ordered Hf0.75Zr0.25O2 (P1, #1) | r²SCAN | direction-averaged coefficient of linear thermal expansion (CLTE) at 300 K: 6.8 10⁻⁶/K | linear thermal expansivity α averaged over the range 300–1000 K: 8.0 10⁻⁶/K | αL (full QHA, 300 K): 7.1 10⁻⁶/K | mean Gruneisen coefficient γ(300 K): 1.55 | thermal pressure slope αV·KT at 300 K: 4.3 MPa/K | volumetric expansion from zero-point vibrations relative to the static lattice: 0.63 % of volume
Ti5Al2C3 (R-3m, #166) | r²SCAN | direction-averaged coefficient of linear thermal expansion (CLTE) at 300 K: 6.6 10⁻⁶/K | linear thermal expansivity α averaged over the range 300–1000 K: 7.8 10⁻⁶/K | αL (full QHA, 300 K): 6.7 10⁻⁶/K | mean Gruneisen coefficient γ(300 K): 1.27 | thermal pressure slope αV·KT at 300 K: 3.0 MPa/K | volumetric expansion from zero-point vibrations relative to the static lattice: 0.63 % of volume
TaPd (P4/nmm) | r²SCAN | direction-averaged coefficient of linear thermal expansion (CLTE) at 300 K: 7.3 10⁻⁶/K | linear thermal expansivity α averaged over the range 300–1000 K: 7.5 10⁻⁶/K | αL (full QHA, 300 K): 7.6 10⁻⁶/K | mean Gruneisen coefficient γ(300 K): 1.93 | thermal pressure slope αV·KT at 300 K: 4.7 MPa/K | volumetric expansion from zero-point vibrations relative to the static lattice: 0.23 % of volume
anatase titanium(IV) oxide (I41/amd, #141) | r²SCAN | direction-averaged coefficient of linear thermal expansion (CLTE) at 300 K: 6.1 10⁻⁶/K | linear thermal expansivity α averaged over the range 300–1000 K: 7.5 10⁻⁶/K | αL (full QHA, 300 K): 6.4 10⁻⁶/K | mean Gruneisen coefficient γ(300 K): 1.27 | thermal pressure slope αV·KT at 300 K: 3.4 MPa/K | volumetric expansion from zero-point vibrations relative to the static lattice: 0.71 % of volume [expt.: linear thermal expansion coefficient 10.2 10⁻⁶/K (anatase, polycrystal); TiO2 (rutile, P42/mnm): Grüneisen parameter 1.72 (298 K, thermal, from Hill average bulk modulus, ultrasonic pulse)]
MnCu3 (Pm-3m, #221) | r²SCAN | direction-averaged coefficient of linear thermal expansion (CLTE) at 300 K: 15.8 10⁻⁶/K | linear thermal expansivity α averaged over the range 300–1000 K: 16.4 10⁻⁶/K | αL (full QHA, 300 K): 17.4 10⁻⁶/K | mean Gruneisen coefficient γ(300 K): 1.97 | thermal pressure slope αV·KT at 300 K: 6.3 MPa/K | volumetric expansion from zero-point vibrations relative to the static lattice: 0.59 % of volume
LiMgPdSn-type MnFeCoSi | r²SCAN | direction-averaged coefficient of linear thermal expansion (CLTE) at 300 K: 8.9 10⁻⁶/K | linear thermal expansivity α averaged over the range 300–1000 K: 10.0 10⁻⁶/K | αL (full QHA, 300 K): 9.3 10⁻⁶/K | electronic contribution to the thermal expansion coefficient: 0.1 10⁻⁶/K | mean Gruneisen coefficient γ(300 K): 1.81 | thermal pressure slope αV·KT at 300 K: 6.2 MPa/K
fct iron platinum | r²SCAN | direction-averaged coefficient of linear thermal expansion (CLTE) at 300 K: 11.6 10⁻⁶/K | linear thermal expansivity α averaged over the range 300–1000 K: 12.1 10⁻⁶/K | αL (full QHA, 300 K): 12.8 10⁻⁶/K | electronic contribution to the thermal expansion coefficient: 0.1 10⁻⁶/K | mean Gruneisen coefficient γ(300 K): 2.57 | thermal pressure slope αV·KT at 300 K: 7.4 MPa/K
Ga3AlN4 (Pm) | r²SCAN | direction-averaged coefficient of linear thermal expansion (CLTE) at 300 K: 3.6 10⁻⁶/K | linear thermal expansivity α averaged over the range 300–1000 K: 5.2 10⁻⁶/K | αL (full QHA, 300 K): 3.7 10⁻⁶/K | mean Gruneisen coefficient γ(300 K): 0.85 | thermal pressure slope αV·KT at 300 K: 2.1 MPa/K | volumetric expansion from zero-point vibrations relative to the static lattice: 0.72 % of volume